First-principles data

1. monoclinic ZrO2 (P21/c), Cl on O's site, charge +3, on the O site with 3 Zr at 2.05 to 2.16 Å: DFT (r2SCAN) (remark: such values missed their lab check; metastable, as the same atoms form a lower defect) O 1s XPS binding energy shift from the pristine host (initial-state approximation, one atom 3.0 Å away from the defect center) 0.47 eV, O 1s XPS binding energy shift from the pristine host (initial-state approximation, one atom 3.2 Å away from the defect center) 0.40 eV, O 1s binding energy shift from the defect-free crystal in the initial-state approximation, for one atom 3.4 Å from the defect centre (lower value of 2 site types at this distance) 0.41 eV, initial-state O 1s core-level shift (CLS, binding-energy scale) from pristine bulk for one atom in the shell 3.4 Å from the defect center, higher in value of the shell's 2 site classes 0.76 eV, O 1s XPS binding energy shift from the pristine host (initial-state approximation, one atom 3.5 Å away from the defect center) 0.51 eV, O 1s XPS binding energy shift from the pristine host (initial-state approximation, one atom 4.2 Å away from the defect center) 0.89 eV
2. HCl-modified GaN(0001) (7.6 HCl adsorbed per nm², top Ga initially 75% NH2-capped and 25% NH3-capped), 1.05 nm² cell: r²SCAN+rVV10 (remark: a rebuilt layer, which a real surface needn't reach; the polar slab has an unscreened field) ⟨q_Bader⟩, added H, CN_N = 1 0.43 e, mean bonded H-N interatomic distance, added H attached to 1 N 1.027 angstrom
3. low-cristobalite SiO2(101) (single-silanol coverage: 4.9 nm⁻²), band of the bend of OH bonded to Si (mixed with the Si-O stretch of OH bonded to Si; 2 modes per cell) at the reacting site after the step O-HfI3* + H2O → O-HfI2(OH)* + HI (earlier: HfI4 binds at O-H and loses I as HI), 1.6 nm² cell: DFT-PBEsol (remark: such values missed their lab check in r2SCAN+rVV10; the product may have lower forms) intensity-weighted centroid of the harmonic frequencies 900 cm^-1
4. Si(100)-(2×1), with one Cl on each dimer atom, etch step (*Si)2(*SiCl)SiCl + HCl(g) → (*Si)(*SiCl)SiCl2 + *SiH (HCl breaking the Si-Si back bond; doped with As; As in place of a subsurface Si, two bonds from the site), 1.18 nm² cell: RPBE//r²SCAN+rVV10 (remark: not checked against measurements; a state is metallic, and so sensitive to the k-mesh; for very heavy doping, and the dopant's effect is uncertain by about 0.1 eV; other bonds change too; the product probably lies well above its usual form) energy change on forming the product from the separated reactants 1.57 eV
5. pristine Mo(110) slab, band of the antisymmetric C-H stretch of CH3 bonded to C (2 modes per cell) at the reacting site after the step EtSH → SEt* + H* (EtSH dissociates at a bond to H), 1.1 nm² cell: DFT-PBEsol (remark: not checked against measurements; the product may have lower forms) IR intensity per cell from the dynamic dipole normal to the surface 3.4 km/mol
6. amorphous In-Ga-Zn oxide (In:Ga:Zn = 4:2:3), O atom (neighbours Ga at 1.93 Å (which has 5 O), Zn at 1.94 Å (4 O), Ga at 2.03 Å (5 O), In at 2.29 Å (4 O); 3.26 Å from the defect) at an O vacancy holding one H (charge 0; as H on metal; the missing O was bonded to 3 In; nearest metals In at 2.1 Å, In at 2.2 Å, In at 2.3 Å, Ga at 3.0 Å and Zn at 3.4 Å): DFT (r2SCAN) (remark: not checked against measurements; a learned potential made the glass; it may ionize in a larger cell; this form is never the stable one in HSE06) isotropic ¹⁷O hyperfine constant a_iso -131 MHz, oxygen-17 principal hyperfine parameter A of smallest magnitude -120 MHz, ¹⁷O hyperfine tensor eigenvalue of second-largest magnitude -120 MHz, ¹⁷O HFC tensor principal value of greatest magnitude -152 MHz
7. N on Si's site with added H near the interface of Si3N4 on Si(001), 4.3 Å into the Si from interface 1: hybrid DFT (HSE06) (remark: one site in one model) net spin polarization N↑ − N↓ in charge state +2 0.00 μB
8. tetragonal SrTiO3 (#140), pair made of an Al substitutional on Ti and a F substitutional on O, charge +1, spin 1/2, on the O site with 4 Sr and 2 Ti at a mean 2.49 Å, about C1 symmetry, nucleus: O with 2 Ti at 1.94 to 1.99 Å and 3 Sr at 2.62 to 2.83 Å, 2.83 Å from the atom with the most spin: r²SCAN on HSE06 geometries (remark: some of the distortion may be the host's own) nuclear quadrupole coupling constant of ¹⁷O -1.17 MHz, atomic spin population (Voronoi partitioning) 0.043 electrons
9. aminated monoclinic HfO2(001), with 3.8 bridging NH2 and 3.8 bridging OH per nm², band of the symmetric C-H stretch of CH3 bonded to Si (3 modes per cell) at the reacting site after the step N-H* + SiMe3(NMe2) → N-SiMe3* + HNMe2, 1.1 nm² cell: r²SCAN+rVV10 (remark: not checked against measurements; the product may have lower forms) IR intensity per cell from the dynamic dipole normal to the surface 1.7 km/mol
10. Ga-Zn-O in the amorphous phase (Ga:Zn at. ratio 1:2), nearest metal to an H on metal at an O vacancy holding one H (charge +1): r²SCAN ΔSCF (remark: not checked against measurements; a learned potential made the glass; without the cell's charged background, about 0.2 eV higher per unit of positive charge; some sites include a lasting rearrangement of the glass) Ga 2p XPS binding-energy shift from the element's average in the defect-free film (mean over 16 Ga-occupied sites) 0.25 eV, minimum Ga 2p core-level shift (CLS) across 16 Ga sites, referenced to the mean Ga binding energy in the defect-free film -0.12 eV, Eb(Ga 2p, highest of 16 Ga sites) − Eb(Ga 2p, defect-free film mean) 0.65 eV, Ga 2p core-level binding energy shift relative to the Ga average in the defect-free film, averaged over the 13 sites bonded to 3 O and 1 H 0.25 eV, Ga 2p core-level binding energy shift relative to the Ga average in the defect-free film, averaged over the 3 sites bonded to 4 O and 1 H 0.22 eV, Zn 2p XPS binding-energy shift from the element's average in the defect-free film (mean over 5 Zn-occupied sites) 0.27 eV
11. beta-Si3N4 (#176), pair made of a Mg substitutional on Si and antisite Si on the N sublattice, on the N site with 3 Si neighbours at a mean 1.73 Å, net spin 1 μB at charge 0 and 0 μB at charge -1, in a metastable form at charge 0: DFT (r2SCAN) (remark: it has rearranged away from the named sites; such barriers missed their lab check, and real ones can be far lower) Eb,n (classical, CC diagram, q = 0 before capture) 0.39 eV, non-radiative electron-capture barrier by Marcus theory, starting from charge state 0 0.24 eV, height of the crossing point above the initial-state minimum in the configuration coordinate diagram, hole capture at q = -1 1.63 eV, Eb (Marcus), hole capture, q = -1 0.99 eV
12. silver segregated at the Ru(0001)∥Ta-terminated WC-type TaN(0001) coincidence interface, one solute atom per 1.01 nm², matched at 16:13 surface cells, rotated by 13.9°, TaN strained by 2.2% and 2.2%: DFT-PBEsol (remark: the same calculation in r2SCAN missed its lab check; an idealized interface, with no sites tried inside the TaN; the conductor would break within itself first) Rice-Wang strengthening energy per solute atom (positive = strengthening, negative = embrittling), solute remaining on the TaN surface -1.64 eV